Simulation summary

Calculations on Ba7ScHf6O20(OH) (P1) with r2SCAN yield a volume of 14.2 Å³/atom.

With r2SCAN, we obtain for Mn2GaGe (I4/mmm) a volume of 14.2 Å³/atom.

Calculations on HfCo2Bi (Fm-3m) with r2SCAN+rVV10 yield a volume of 16.2 Å³/atom.

With r2SCAN+rVV10, we obtain for Cu2NiWS6 (P21) a volume of 19.2 Å³/atom.